Computed values

Q: What does DFT-r2SCAN give for a freestanding sheet of ZnAl2S4 (bilayer, one layer rotated by 180°, S directly above S)?
A: The near-Fermi-level density of states (DOS, window half-width ≈ 0.2 eV) is 0.121 states/eV per atom.

Task: estimate the DFT-PBEsol result for YScO3 (P3m1, trigonal) (1/1 superlattice).
Answer: electron band mass 0.95 mₑ

Task: estimate the SCAN result for ScTlSeS (P21/m, monoclinic) (2/2 superlattice).
Answer: computed Eg 0.77 eV

Q: What does DFT-PBEsol give for Cd3ZnTe2Se2 (Pm)?
A: The hole effective mass (harmonic mean over directions) is 0.155 mₑ and the maximum phonon frequency at Γ (simulation cell) is 205.5 cm⁻¹.

Q: What does PBE+D3(BJ) give for a freestanding sheet of MoSTe (bilayer, 180° twist, S above a hollow site) (remark: doubtful)?
A: The valence band maximum below the vacuum level is 3.40 eV.

Task: estimate the PET-MAD-S 1.6+D3(BJ) (machine-learned potential) result for NaBiTeSe (P3m1, trigonal) (4/4 superlattice).
Answer: volume 36.6 Å^3/atom

Task: estimate the DFT-r2SCAN result for HfSnGeSiO8 (Cmm2, orthorhombic) (1/1 superlattice).
Answer: electron band mass 0.36 mₑ

Task: estimate the DFT-r2SCAN result for Ge2SSe (Pmc21, orthorhombic) (remark: doubtful: it includes the strain energy of another functional's geometry).
Answer: formation enthalpy -0.21 eV/atom

Task: estimate the PW91 result for ZrTiSiGe (P21, monoclinic) (2/2 superlattice).
Answer: volume 17.1 Å^3/atom

Q: What does DFT (LDA) give for a freestanding sheet of In2SeS (remark: doubtful: it includes the strain energy of another functional's geometry)?
A: The formation enthalpy is -0.49 eV/atom.

Task: estimate the DFT-r2SCAN result for RuPtIr2Co2 (Pm, monoclinic) (1/1 superlattice).
Answer: magnetic moment per atom 0.71 μB per atom

Task: estimate the DFT-PBE result for BaAsP (P6/mmm, hexagonal) (2/2 superlattice).
Answer: near-Fermi-level density of states (DOS, window half-width ≈ 0.4 eV) 0.449 states/eV per atom